Simulation summary

K2PbSnGeSe4 in Cm, monoclinic
functional: HSE06
mean nearest-neighbour (NN) distance of tin for a coordination number of 3: 2.738 Å
mean nearest-neighbour (NN) distance of germanium for a coordination number of 3: 2.577 Å